DFT results

dissociation of adsorbed MoOBr₄ into adsorbed MoOBr₃ and Br on Mo/Si-terminated tetragonal MoSi₂(110) | RPBE//rev-vdW-DF2 (remark: the barrier may be too low, as DFT didn't follow the whole path) | reaction barrier measured from the adsorbed reactant 0.31 eV | E_TS − E(gas-phase reactant) -3.22 eV
gaseous SnFBr, name: bromofluorotin | ωB97X-D3(BJ) | harmonic vibrational wavenumber (mode 1 of 3, in increasing order) 144 1/cm | harmonic vibrational wavenumber (mode 2 of 3, in increasing order) 264 1/cm | harmonic vibrational wavenumber (mode 3 of 3, in increasing order) 597 1/cm
diamond cubic silicon [Fd-3m], Ag interstitial (Agᵢ), charge +1, no free-carrier scattering | HSE06 (partly with r²SCAN force constants) + T-matrix and Boltzmann transport (remark: the same calculation in r2SCAN missed its lab check on dopants that give free carriers) | κ_ph (T = 300 K, n_def = 1 × 10¹⁷ cm⁻³) 172 W m-1 K-1 | κ_L at 300 K with 1 × 10¹⁸ defects/cm³ 163 W m-1 K-1 | lattice thermal conductivity at 300 K for a defect concentration of 1 × 10¹⁹ cm⁻³ 132 W m-1 K-1 | κ_ph (T = 300 K, N_def = 1 × 10²⁰ cm⁻³) 66.5 W m-1 K-1
WF3 adsorbed on W(110) | detailed balance with unit sticking on optB88-vdW//rev-vdW-DF2 (remark: the same calculation in rev-vdW-DF2 missed its lab check on binding energies) | lg(k_des/s⁻¹) at T = 200 °C -38.2 | lg(k_des/s⁻¹) at T = 300 °C -28.4 | lg(k_des/s⁻¹) at T = 400 °C -21.5
first transition state in the aqueous cleavage of the Si-As bond of SiH2(OH)-AsH2 (a cluster model of arsenic-doped silicon) by HF, 3 further explicit waters, etchant at 1 mol/L, associative path; at this point: Si-F forms and 2 H transfers | B3LYP-D4/C-PCM | Si–As_LG distance (LG: leaving group) 2.404 Å | imag. freq. (abs. value) 520 1/cm | Si···F distance for the bond being formed 1.920 Å | ∠(incoming group···central atom–leaving group) 85 °
clean Ir(111), C atom (bonded to O and 2 C, and to Ir of the surface; C-O 1.40 Å, C-C 1.44 to 1.52 Å, C-surface Ir 2.12 Å) of intact adsorbed hexafluoroacetylacetone (enol), coverage 0.98 per nm² | r²SCAN ΔSCF on r²SCAN+rVV10 geometries (remark: not checked against measurements) | core-level C 1s binding-energy shift (relative to C bonded to O and 2 C in gaseous Hhfac, 1.31, 1.36 and 1.52 Å from its heavy neighbours, after adding the adsorbate-free surface's work function) -2.76 eV | initial-state part of the C 1s shift (relative to C bonded to O and 2 C in gaseous Hhfac, 1.31, 1.36 and 1.52 Å from its heavy neighbours, after adding the adsorbate-free surface's work function) 0.13 eV | final-state (screening) part of the C 1s shift (relative to C bonded to O and 2 C in gaseous Hhfac, 1.31, 1.36 and 1.52 Å from its heavy neighbours, after adding the adsorbate-free surface's work function) -2.89 eV
MgO [Fm-3m], C on O's site, charge 0, spin 1, about D3d symmetry, nucleus: O with 6 Mg at 2.08 to 2.11 Å, 3.03 Å from the atom with the most spin, mean of 6 alike | r²SCAN on HSE06 geometries (remark: in a test radical the isotropic part was over 25% off the all-electron value) | ¹⁷O isotropic hyperfine coupling constant -0.65 MHz | ¹⁷O anisotropic hfi parameter (A∥ − a)/2 -1.10 MHz
second transition state in the aqueous cleavage of the Si-O bond of Si(OH)3-OSiH3 (a cluster model of SiO2) by water (helped by ethylenediamine), 3 further explicit waters, etchant at 1 mol/L, associative path; at this point: Si-O breaks | B3LYP-D4/C-PCM | Si–O_LG distance (LG: leaving group) 2.220 Å | imag. freq. (abs. value) 182 1/cm